- silicon diselenide (space group Ibam), +0.75% axial strain in the [100] direction: r2SCAN+D3(BJ) (remark: doubtful: it relaxed to a cell whose proportions differ from the given one's by over 8%) calculated smallest direct gap 2.277 eV